{"compound": "hexagonal K2Nb6P3S6", "space_group": "#193", "system": "(0001) slab", "method": "r2SCAN meta-GGA", "adsorption energy of the undissociated H2 molecule with the r²SCAN meta-GGA [eV]": -0.10}
{"compound": "orthorhombic tungsten diphosphide", "space_group": "#36", "system": "(010) slab", "method": "r2SCAN meta-GGA", "adsorption energy of the undissociated H2 molecule with the r²SCAN meta-GGA [eV]": -0.31}
{"compound": "orthorhombic HfSn2", "space_group": "#70", "system": "(311) slab", "method": "r2SCAN meta-GGA", "adsorption energy of the undissociated H2 molecule with the r²SCAN meta-GGA [eV]": -0.48}
{"compound": "tetragonal PbY2O2", "space_group": "#139", "system": "(105) slab", "method": "r2SCAN meta-GGA", "adsorption energy of the undissociated H2 molecule with the r²SCAN meta-GGA [eV]": -0.12}
{"compound": "rhombohedral Ga4V7O16", "space_group": "#166", "system": "(0001) slab", "method": "r2SCAN meta-GGA", "adsorption energy of the undissociated H2 molecule with the r²SCAN meta-GGA [eV]": -0.13}
{"compound": "orthorhombic BaVO2(SeO3)F", "space_group": "#61", "system": "(100) slab", "method": "r2SCAN meta-GGA", "adsorption energy of the undissociated H2 molecule with the r²SCAN meta-GGA [eV]": -0.07}
{"compound": "tetragonal Sc5Ir4Si10", "space_group": "#127", "system": "(110) slab", "method": "r2SCAN meta-GGA", "adsorption energy of the undissociated H2 molecule with the r²SCAN meta-GGA [eV]": -0.29}
{"compound": "rhombohedral LaMgNTe", "space_group": "#160", "system": "(11-20) slab", "method": "r2SCAN meta-GGA", "adsorption energy of the undissociated H2 molecule with the r²SCAN meta-GGA [eV]": -0.10}
{"compound": "cubic MgNiCuSn", "space_group": "#216", "system": "(110) slab", "method": "r2SCAN meta-GGA", "adsorption energy of the undissociated H2 molecule with the r²SCAN meta-GGA [eV]": -0.16}
{"compound": "tetragonal WReO6", "space_group": "#123", "system": "(110) slab", "method": "r2SCAN meta-GGA", "adsorption energy of the undissociated H2 molecule with the r²SCAN meta-GGA [eV]": -0.11}
{"compound": "rhombohedral Mg8TiHg7", "space_group": "#160", "system": "(01-12) slab", "method": "r2SCAN meta-GGA", "adsorption energy of the undissociated H2 molecule with the r²SCAN meta-GGA [eV]": -0.35}
{"compound": "Zr6SiBr8Cl4", "space_group": "P-1", "system": "(100) surface", "method": "r2SCAN meta-GGA", "adsorption energy of the undissociated H2 molecule with the r²SCAN meta-GGA [eV]": -0.23}